Calculated properties

Q: What does DFT-HSE06 give for CaC2 (R-3m)?
A: The calculated lowest direct bandgap is 5.16 eV and the bandgap calculated with spin–orbit coupling (SOC) is 4.07 eV.

Task: estimate the DFT-HSE06 result for RbSrInCl6 (P-31c).
Answer: calculated lowest direct bandgap 5.37 eV and bandgap calculated with spin–orbit coupling (SOC) 5.34 eV

Q: What does DFT-HSE06 give for Li3SbO4 (P2/c)?
A: The calculated lowest direct bandgap is 5.25 eV, the bandgap calculated with spin–orbit coupling (SOC) is 5.15 eV and the calculated minimum direct band gap with spin-orbit coupling is 5.25 eV.

Task: estimate the r²SCAN+rVV10 result for C19H20O4 (P1).
Answer: calculated lowest direct bandgap 4.09 eV